First-principles data

When an O atom (bonded to 1 In and 3 Zn; 3.57 Å from the defect) at interstitial H (charge -1; as a hydroxyl; nearest metals Zn at 2.4 Å, Zn at 2.9 Å, In at 2.9 Å, Zn at 2.9 Å and In at 3.0 Å) in amorphous In-Zn-O with In:Zn = 1:3 is calculated with LAK on r2SCAN geometries (remark: such values missed their lab check; a learned potential made the glass; it may ionize in a larger cell; metals trap two of the electrons, and in HSE06 such forms are almost never as stable as charge +1; includes a lasting rearrangement of the glass), the NQCC C_Q for ¹⁷O is -1.64 MHz.
We ran LAK on r2SCAN geometries on an O atom (bonded to 1 In, 1 Ga and 2 Zn; 3.78 Å from the defect) at interstitial H (charge +1; as a hydroxyl; nearest metals Zn at 2.3 Å, Ga at 2.4 Å, Zn at 2.5 Å, Ga at 2.6 Å and Zn at 3.1 Å) in non-crystalline In–Ga–Zn oxide with [In]:[Ga]:[Zn] = 1:1:4 (remark: such values missed their lab check; a learned potential made the glass; includes a lasting rearrangement of the glass) and found that its NQCC C_Q for ¹⁷O is 3.49 MHz.
We ran LAK on r2SCAN geometries on an O atom (bonded to 2 In and 1 Ga; 3.14 Å from the defect) at interstitial H (charge -1; as a hydroxyl; nearest metals Ga at 2.6 Å, In at 2.7 Å, In at 2.8 Å, In at 3.0 Å and In at 3.4 Å) in non-crystalline In–Ga–Zn oxide with [In]:[Ga]:[Zn] = 3:2:1 (remark: such values missed their lab check; a learned potential made the glass; it may ionize in a larger cell; metals trap two of the electrons, and in HSE06 such forms are almost never as stable as charge +1) and found that its NQCC C_Q for ¹⁷O is 5.58 MHz.
When an O atom (bonded to 3 In and 1 Ga at 1.87 to 2.34 Å) in non-crystalline In–Ga–Zn oxide with [In]:[Ga]:[Zn] = 10:1:1 (undefected host, quenched structure no. 7) is calculated with LAK on r2SCAN geometries (remark: such values missed their lab check; a learned potential made the glass), the NQCC C_Q for ¹⁷O is -2.55 MHz.
When an O atom (bonded to 3 Ga; 2.78 Å from the defect) at an O vacancy holding one H (charge -1; as H on metal; the missing O was bonded to 3 Ga; nearest metals Ga at 1.5 Å, Ga at 1.5 Å, Ga at 1.8 Å, Ga at 3.3 Å and Ga at 3.5 Å) in amorphous Ga-Zn-O with Ga:Zn = 5:1 is calculated with LAK on r2SCAN geometries (remark: such values missed their lab check; a learned potential made the glass; metals trap two of the electrons), the NQCC C_Q for ¹⁷O is 4.46 MHz.
When an O atom (bonded to 2 In and 1 Ga; to 2 In and 2 Ga without the defect; 2.18 Å from the defect) at an O vacancy holding one H (charge -1; as H on metal; the missing O was bonded to 1 In, 1 Ga and 2 Zn; nearest metals Zn at 1.8 Å, Zn at 1.9 Å, Ga at 2.1 Å, In at 2.4 Å and In at 3.4 Å) in non-crystalline In–Ga–Zn oxide with [In]:[Ga]:[Zn] = 2:3:1 is calculated with LAK on r2SCAN geometries (remark: such values missed their lab check; a learned potential made the glass; metals trap two of the electrons, and in HSE06 such forms are almost never as stable as charge +1; the sign means little, as η is near 1), the NQCC C_Q for ¹⁷O is -3.56 MHz.
We ran r2SCAN with semicore states on an O atom (bonded to 1 In and 3 Zn at 1.96 to 2.10 Å) in non-crystalline In–Ga–Zn oxide with [In]:[Ga]:[Zn] = 2:1:2 (undefected host, quenched structure no. 6) (remark: such values missed their lab check; a learned potential made the glass) and found that its NQCC C_Q for ¹⁷O is 2.67 MHz.
When an O atom (bonded to 3 Ga; 2.95 Å from the defect) at an O vacancy holding one H (charge +1; as H on metal; the missing O was bonded to 3 Ga; nearest metals Ga at 1.8 Å, Ga at 1.8 Å, Ga at 3.3 Å, Ga at 3.4 Å and Ga at 3.4 Å) in non-crystalline In–Ga–Zn oxide with [In]:[Ga]:[Zn] = 1:3:2 is calculated with LAK on r2SCAN geometries (remark: such values missed their lab check; a learned potential made the glass), the NQCC C_Q for ¹⁷O is 5.07 MHz.